Computed values

tetragonal In5 Pd1 [P4/mmm, tetragonal], +0.75% [110] uniaxial strain
functional: r2SCAN
average transverse strain: -0.276 %

orthorhombic B3 In1 N3 P1 [Amm2, orthorhombic]
functional: PBEsol
density of electronic states g(E) within roughly 0.2 eV on either side of the Fermi level: 0.324 states/eV per atom

rhombohedral Mo2 Ta2 W3 [R-3m, rhombohedral], +1% (0001) biaxial strain
functional: r2SCAN
density of electronic states g(E) within roughly 0.2 eV on either side of the Fermi level: 0.390 states/eV per atom
strain energy: 3.931 meV atom⁻¹
average in-plane stress (tensile positive): 3.889 GPa

triclinic Ge3 Hf1 Se12 Sn2 [P1, triclinic]
functional: TPSSh
calculated lowest direct bandgap: 1.988 eV

orthorhombic Cd2 Se3 Sn5 Te4 [Imm2, orthorhombic]
functional: PBEsol
mass per unit volume: 6.647 g/cm³
average nearest-neighbor distance: 2.971 Å
lattice constant a: 4.297 Å
b: 6.117 Å
length of lattice vector c: 29.76 Å
average of the 6 shortest interatomic distances from the Cd site: 2.966 Å

87R-SiC [R3m]
functional: LDA
remark: doubtful: it includes the strain energy of another functional's geometry
formation enthalpy: -0.27 eV atom⁻¹
experiment: SiC (phase not stated): formation enthalpy -15 kcal/mol (298 K)

BaSrGa2F10 [Imm2]
functional: r2SCANh
calculated lowest direct bandgap: 7.105 eV

cubic F6 Ra1 Rb1 [Pm-3, cubic]
functional: HSE06
remark: doubtful: the cells may differ in a second way, such as a distortion that only some of them made, so their differences needn't come from the stated change
density of electronic states g(E) within roughly 0.4 eV on either side of the Fermi level: 0.757 states/eV per atom

Ti2TaSn [P42/mmc], +1% biaxial strain in the (001) plane
functional: HSE06
volume per atom: 18.2 Å3/atom

pyrite-type PtP2 [Pa-3, cubic]
functional: rev-vdW-DF2
calculated lowest direct bandgap: 1.545 eV

tetragonal C1 Fe2 La1 Zn2 [P4/mmm, tetragonal]
functional: HSE12
density of electronic states g(E) within roughly 0.2 eV on either side of the Fermi level: 0.322 states/eV per atom
near-EF spin polarization: 15.88 %
largest local spin magnetic moment μ_spin: 3.025 μB

hexagonal Ga2 S1 Te1 [P-6m2, hexagonal], P3m1 chemical order, 0% hetero-pairs
functional: MACE-MPA-0+D3(BJ) (machine-learned potential)
volume per atom: 25.1 Å3/atom

hexagonal Al1 B2 [P6/mmm, hexagonal], -1% [1-100] uniaxial strain
functional: HSE12
density of electronic states g(E) within roughly 0.2 eV on either side of the Fermi level: 0.102 states/eV per atom
strain energy: 1.638 meV atom⁻¹
σ (uniaxial, tension positive): -5.913 GPa

cubic Co3 Ge1 [Fm-3m, cubic]
functional: LDA
volume per atom: 10.6 Å3/atom

cubic Ag1 In4 Ni3 [Im-3m, cubic], sheared by +0.75% between the [001] and [110] axes
functional: PET-OMAD-S (machine-learned potential)
strain energy: 0.135 meV atom⁻¹
τ: 0.368 GPa

BaAg2Ge2 [I4/mmm]
functional: r2SCAN+rVV10
calculated VBM–CBM gap: 0.00 eV